Computed values

PrNiBi2 (P4/nmm), (102) surface, no spin by DFT-r2SCAN -> work function 4.14 eV